Computed values

Interstitial H in zinc-blende ZnSe (F-43m) (charge -1, C2v symmetry) was studied in r²SCAN (remark: the structure may be metastable in r2SCAN), where its mean H–Zn distance over 2 neighbors of the defect H atom in a 64-site cell with one k-point equals 1.741 angstrom and its total spin moment m_spin equals 0 Bohr magnetons.